amorphous In-Ga-Zn-O (In:Ga:Zn = 5:1:6), O atom (of a hydroxyl; neighbours Zn at 2.04 Å (which has 5 O), Zn at 2.09 Å (4 O), In at 2.22 Å (6 O); H at 1.011 Å; 1.01 Å from the defect) at an O vacancy holding two H (charge +2; as one H on metal and a hydroxyl; the missing O was bonded to 2 In and 1 Ga; nearest metals Ga at 1.7 Å, In at 2.1 Å, Zn at 3.2 Å, In at 3.3 Å and Zn at 3.4 Å) / r2SCAN (remark: not checked against measurements; a learned potential made the glass; without the cell's charged background, about 0.2 eV higher per unit of positive charge; with the core hole its sign may differ) / initial-state ΔBE(O 1s) vs. the O mean in the defect-free film 0.86 eV / defect-induced initial-state shift in the O 1s binding energy of the same atom 0.80 eV